Simulation summary

* Cs2TlCl5 [I4mm]: TM strong-absorption edge at α = 10 × 10⁴ cm⁻¹ 3.028 eV, R at 589 nm 10.46 %, real refractive index (589 nm) 1.956, imaginary refractive index (589 nm) 0.000, real refractive index (193 nm) 2.093, imaginary refractive index (193 nm) 0.159
* orthorhombic Br3IK2Mg [Immm], at 1.5 GPa: SCAN0 strong-absorption edge at α = 10 × 10⁴ cm⁻¹ 6.857 eV, R at 589 nm 6.727 %, real refractive index (589 nm) 1.700, imaginary refractive index (589 nm) 0.000, real refractive index (193 nm) 2.083, imaginary refractive index (193 nm) 0.112
* orthorhombic ordered Ga0.5Al0.5Sb0.5As0.5 [Pmm2]: DFT (PBEsol) strong-absorption edge at α = 10 × 10⁴ cm⁻¹ 1.613 eV, R at 589 nm 40.54 %, real refractive index (589 nm) 4.199, imaginary refractive index (589 nm) 1.103, real refractive index (193 nm) 0.838, imaginary refractive index (193 nm) 2.387
* Ac2HfN2S2 [I4/mmm]: revPBE0 strong-absorption edge at α = 10 × 10⁴ cm⁻¹ 4.087 eV, R at 589 nm 19.48 %, real refractive index (589 nm) 2.580, imaginary refractive index (589 nm) 0.000, real refractive index (193 nm) 2.985, imaginary refractive index (193 nm) 1.131
* orthorhombic HRhS2 [Pmn2_1]: rev-vdW-DF2 strong-absorption edge at α = 10 × 10⁴ cm⁻¹ 0.912 eV, R at 589 nm 34.48 %, real refractive index (589 nm) 3.255, imaginary refractive index (589 nm) 1.329, real refractive index (193 nm) 1.691, imaginary refractive index (193 nm) 1.188
* K3Mg2F7 [I4/mmm]: DD-RSH-CAM strong-absorption edge at α = 10 × 10⁴ cm⁻¹ 13.85 eV, R at 589 nm 1.825 %, real refractive index (589 nm) 1.312, imaginary refractive index (589 nm) 0.000, real refractive index (193 nm) 1.334, imaginary refractive index (193 nm) 0.000
* monoclinic Cd2PbRb2Se4 [C2/m], at 4 GPa: r2SCAN meta-GGA strong-absorption edge at α = 10 × 10⁴ cm⁻¹ 2.934 eV, R at 589 nm 23.76 %, real refractive index (589 nm) 2.902, imaginary refractive index (589 nm) 0.005, real refractive index (193 nm) 1.883, imaginary refractive index (193 nm) 1.790
* ε-Bi2O3, -1% uniaxial strain along [100]: r2SCAN meta-GGA strong-absorption edge at α = 10 × 10⁴ cm⁻¹ 3.555 eV, R at 589 nm 17.77 %, real refractive index (589 nm) 2.458, imaginary refractive index (589 nm) 0.000, real refractive index (193 nm) 2.160, imaginary refractive index (193 nm) 1.507; vs measured: unstrained Bi2O3 (α (bismite), P21/c): refractive index 2.42 (at 589 nm)
* tetragonal AsKSr [P4/nmm]: HSE06 hybrid DFT strong-absorption edge at α = 10 × 10⁴ cm⁻¹ 2.527 eV, R at 589 nm 22.63 %, real refractive index (589 nm) 2.804, imaginary refractive index (589 nm) 0.164, real refractive index (193 nm) 1.019, imaginary refractive index (193 nm) 1.345
* monoclinic Cl6InY [C2]: rev-vdW-DF2 strong-absorption edge at α = 10 × 10⁴ cm⁻¹ 3.812 eV, R at 589 nm 11.13 %, real refractive index (589 nm) 2.001, imaginary refractive index (589 nm) 0.000, real refractive index (193 nm) 1.288, imaginary refractive index (193 nm) 0.886
* tetragonal CdKO2Rb [I4mm]: r2SCAN meta-GGA strong-absorption edge at α = 10 × 10⁴ cm⁻¹ 3.197 eV, R at 589 nm 11.22 %, real refractive index (589 nm) 2.008, imaginary refractive index (589 nm) 0.003, real refractive index (193 nm) 1.294, imaginary refractive index (193 nm) 0.541
* chalcopyrite-type CuN2P, +2.4% biaxial strain in the (001) plane: MS0 strong-absorption edge at α = 10 × 10⁴ cm⁻¹ 3.379 eV, R at 589 nm 19.44 %, real refractive index (589 nm) 2.577, imaginary refractive index (589 nm) 0.000, real refractive index (193 nm) 2.176, imaginary refractive index (193 nm) 0.835
* 1T-Se2Sn [P-3m1]: r2SCAN meta-GGA strong-absorption edge at α = 10 × 10⁴ cm⁻¹ 1.769 eV, R at 589 nm 35.10 %, real refractive index (589 nm) 3.735, imaginary refractive index (589 nm) 0.775, real refractive index (193 nm) 1.420, imaginary refractive index (193 nm) 2.704; vs measured: refractive index 3.26 (in the basal plane)
* orthorhombic CdPb3Se4 [Amm2], at 4 GPa: GW (G0W0 from HSE06) strong-absorption edge at α = 10 × 10⁴ cm⁻¹ 1.911 eV, R at 589 nm 48.32 %, real refractive index (193 nm) 1.198, imaginary refractive index (193 nm) 2.055
* rhombohedral CsF6Ta [R-3m]: DFT (PBEsol) strong-absorption edge at α = 10 × 10⁴ cm⁻¹ 6.696 eV, R at 589 nm 4.449 %, real refractive index (589 nm) 1.535, imaginary refractive index (589 nm) 0.000, real refractive index (193 nm) 2.014, imaginary refractive index (193 nm) 0.007
* monoclinic BiGaS3Se2Sn2 [Cm]: HSE06 hybrid DFT strong-absorption edge at α = 10 × 10⁴ cm⁻¹ 1.772 eV, R at 589 nm 46.86 %, real refractive index (589 nm) 5.147, imaginary refractive index (589 nm) 0.978, real refractive index (193 nm) 1.348, imaginary refractive index (193 nm) 2.030
* cubic CaO6Pb2Ti [F-43m]: mBJ strong-absorption edge at α = 10 × 10⁴ cm⁻¹ 3.714 eV, R at 589 nm 16.55 %, real refractive index (589 nm) 2.372, imaginary refractive index (589 nm) 0.000, real refractive index (193 nm) 2.303, imaginary refractive index (193 nm) 1.769
* tetragonal AgAlGeS4 [I-4], +2% uniaxial strain along [001], other dimensions held: r2SCAN meta-GGA strong-absorption edge at α = 10 × 10⁴ cm⁻¹ 3.067 eV, R at 589 nm 19.18 %, real refractive index (589 nm) 2.559, imaginary refractive index (589 nm) 0.000, real refractive index (193 nm) 2.294, imaginary refractive index (193 nm) 1.440
* monoclinic O3PdTe [P2_1/m], +2% biaxial strain in the (001) plane: rev-vdW-DF2 strong-absorption edge at α = 10 × 10⁴ cm⁻¹ 1.748 eV, R at 589 nm 28.48 %, real refractive index (589 nm) 3.033, imaginary refractive index (589 nm) 0.836, real refractive index (193 nm) 1.643, imaginary refractive index (193 nm) 1.493
* hexagonal O3W [P6_322]: SCAN strong-absorption edge at α = 10 × 10⁴ cm⁻¹ 2.283 eV, R at 589 nm 32.02 %, real refractive index (589 nm) 3.599, imaginary refractive index (589 nm) 0.160, real refractive index (193 nm) 0.932, imaginary refractive index (193 nm) 1.288; vs measured: O3W (P21/c): refractive index 2.3
* orthorhombic AlGa2N2P [Imm2], +1% biaxial strain in the (010) plane: DFT (PBEsol) strong-absorption edge at α = 10 × 10⁴ cm⁻¹ 2.860 eV, R at 589 nm 26.15 %, real refractive index (589 nm) 3.081, imaginary refractive index (589 nm) 0.186, real refractive index (193 nm) 2.427, imaginary refractive index (193 nm) 2.252
* hexagonal Ca3N2 [P6_3/mmc]: evGW@r2SCAN strong-absorption edge at α = 10 × 10⁴ cm⁻¹ 3.044 eV, R at 589 nm 17.16 %, real refractive index (589 nm) 2.414, imaginary refractive index (589 nm) 0.000, real refractive index (193 nm) 1.601, imaginary refractive index (193 nm) 0.734
* orthorhombic BiO4Sc [Cmmm], +1% biaxial strain in the (010) plane, other dimensions held: r2SCAN meta-GGA strong-absorption edge at α = 10 × 10⁴ cm⁻¹ 2.402 eV, R at 589 nm 19.29 %, real refractive index (589 nm) 2.509, imaginary refractive index (589 nm) 0.348, real refractive index (193 nm) 2.310, imaginary refractive index (193 nm) 1.528
* trigonal Ca2H2O3 [P-3m1], +0.8% uniaxial strain along [11-20]: rev-vdW-DF2 strong-absorption edge at α = 10 × 10⁴ cm⁻¹ 4.993 eV, R at 589 nm 8.270 %, real refractive index (589 nm) 1.807, imaginary refractive index (589 nm) 0.000, real refractive index (193 nm) 1.897, imaginary refractive index (193 nm) 0.424